Calculated properties

We ran a mean-field microkinetic model on r2SCAN+rVV10//rev-vdW-DF2 (worse than guessing on published processes) on thermal atomic layer deposition of Ru on Ru(10-11) from Ru(dmbd)(CO)3 and H2O, with the metal precursor dosed first (doses: 10 Pa for 2 s then 100 Pa for 10 s, with 5 s purges, dmbd: 2,3-dimethylbutadiene) (remark: this model missed its lab check; the precursor already loosens a ligand as it lands; the model has no sink for the precursor's carbon, so any that stays limits growth; no sign that the precursor is stable) and found that its high-temperature end of the ALD window for a scan from 50 to 400 °C is 400 °C. We ran a mean-field microkinetic model on optB88-vdW//rev-vdW-DF2 (worse than guessing on published processes) on ABC-type thermal Ir ALD on Ir(211) (A = Ir(cod)Cp, B = O3, C = H2) (doses: 10 Pa for 2 s then 100 Pa for 10 s then 100 Pa for 10 s, with 5 s purges, cod: 1,5-cyclooctadiene) (remark: this model missed its lab check; every site acts as a step edge in the model; the precursor already loosens a ligand as it lands; the model has no sink for the precursor's carbon, so any that stays limits growth; no sign that the precursor is stable; near this end, the outcome rests on a by-product's vapour pressure, which is very unsure; near this end, etching may be this functional's error) and found that its high-temperature end of the ALD window for a scan from 50 to 400 °C is 375 °C.